Simulation summary

PBEsol gives the (010) surface of Al2Cu [P21/m] (7.0 Å film) (remark: doubtful) an average DOS within approximately ±0.2 eV of the Fermi level of 0.302 states/eV per atom. r²SCAN+SOC gives the (11-20) surface of SrTiSn3 [P63/mmc] (10.4 Å film) an average DOS within approximately ±0.2 eV of the Fermi level of 0.664 states/eV per atom. PBEsol gives the (11-20) intermetallic BaMg2Ag4Zn surface [R-3m] (film 9.2 angstroms in thickness) (remark: doubtful) an average DOS within approximately ±0.2 eV of the Fermi level of 0.466 states/eV per atom. AM05 predicts that the (0001) intermetallic Cu3Zn surface [P63/mmc] (film 8.4 angstroms in thickness) has an average DOS within approximately ±0.2 eV of the Fermi level of 0.403 states/eV per atom. LDA predicts that CaPdNiP2 [I-4m2] has an average DOS within approximately ±0.2 eV of the Fermi level of 0.427 states/eV per atom. rVV10 gives a 2D slab of Zr3Se4Te2 [C2/m] (2L) an average DOS within approximately ±0.2 eV of the Fermi level of 0.174 states/eV per atom. LDA gives the (100) intermetallic BaMgPt2Al surface [I-4m2] (film 6.4 angstroms in thickness) an average DOS within approximately ±0.2 eV of the Fermi level of 0.451 states/eV per atom. PBEsol gives SrMnSi (strontium manganese silicide) [P4/nmm] an average DOS within approximately ±0.2 eV of the Fermi level of 0.700 states/eV per atom, a spin polarization P close to the Fermi level of -19.98 %, a G_Hill of 24.50 GPa, a Young's modulus E in the Hill approximation of 59.22 GPa, a C11 of 85.88 GPa and a C12 of 29.53 GPa. r²SCAN+rVV10 predicts that the (010) intermetallic Au6In2Sn surface [C2/m] (film 8.0 angstroms in thickness) (remark: doubtful) has an average DOS within approximately ±0.2 eV of the Fermi level of 0.306 states/eV per atom. r2SCAN predicts that the (100) surface of gadolinium cuprate (Gd2CuO4) [I4/mmm] (film 7.7 angstroms in thickness) has an average DOS within approximately ±0.2 eV of the Fermi level of 0.136 states/eV per atom, a spin polarization P close to the Fermi level of -55.47 % and a largest on-site spin moment of 6.834 μB. HSE12 gives the (100) intermetallic Sn2HgBi2 surface [P-1] (film 8.8 angstroms in thickness) (remark: doubtful) an average DOS within approximately ±0.2 eV of the Fermi level of 0.332 states/eV per atom. HSE06 gives the (11-20) intermetallic Mg5Zn surface [P-6m2] (film 4.7 angstroms in thickness) (remark: doubtful) an average DOS within approximately ±0.2 eV of the Fermi level of 0.503 states/eV per atom. PBEsol+SOC predicts that a (110)-oriented slab of intermetallic TiFe2Rh (film thickness ~8 Å) (remark: doubtful) has an average DOS within approximately ±0.2 eV of the Fermi level of 0.769 states/eV per atom, a largest on-site spin moment of 2.831 μB and a largest orbital moment magnitude on any atom of 0.060 μB. PBEsol predicts that the (10-11) surface of La4InGa2 [R-3m] (8.9 Å film) has an average DOS within approximately ±0.2 eV of the Fermi level of 0.809 states/eV per atom. r²SCAN+rVV10 predicts that the (11-20) surface of CoNi2InSb (cobalt nickel indium antimonide) [P-6m2] (film 6.2 angstroms in thickness) has an average DOS within approximately ±0.2 eV of the Fermi level of 0.816 states/eV per atom. PBEsol predicts that BaAu6Ge (barium gold germanide) [R-3m] has an average DOS within approximately ±0.2 eV of the Fermi level of 0.334 states/eV per atom, a G_Hill of 15.45 GPa, a Young's modulus E in the Hill approximation of 43.96 GPa, a C11 of 148.6 GPa, a C12 of 89.48 GPa and a C13 of 68.54 GPa. optB88-vdW gives the (110) intermetallic MgZrPdCu surface [F-43m] (film 11.3 angstroms in thickness) (remark: doubtful) an average DOS within approximately ±0.2 eV of the Fermi level of 0.787 states/eV per atom. LDA predicts that intermetallic ScHfIrCo [F-43m] has an average DOS within approximately ±0.2 eV of the Fermi level of 0.752 states/eV per atom, an average vF of 3.644 10⁵ m/s, a spin polarization P close to the Fermi level of -7.87 % and a largest on-site spin moment of 0.610 μB. PBEsol gives the (110) intermetallic Y4AgZn surface [P4/mmm] (film 5.0 angstroms in thickness) an average DOS within approximately ±0.2 eV of the Fermi level of 1.313 states/eV per atom. PBEsol predicts that the (110) surface of TaWSi4 (tantalum tungsten silicide) [P4/mmm] (film 4.6 angstroms in thickness) has an average DOS within approximately ±0.2 eV of the Fermi level of 0.679 states/eV per atom. N12 gives a (0001) film of Zr2CuZn6 (about 11 Å thick (on the ordered crystal's own axes)) an average DOS within approximately ±0.2 eV of the Fermi level of 0.896 states/eV per atom. r2SCAN gives La3Zn2 [I4/mmm] an average DOS within approximately ±0.2 eV of the Fermi level of 0.979 states/eV per atom. HSE06 predicts that the (110) intermetallic TaNbWMo surface [P4mm] (film 11.3 angstroms in thickness) has an average DOS within approximately ±0.2 eV of the Fermi level of 0.661 states/eV per atom. r2SCAN gives the (100) surface of ScPtCu [I4mm] (6.7 Å film) an average DOS within approximately ±0.2 eV of the Fermi level of 0.553 states/eV per atom.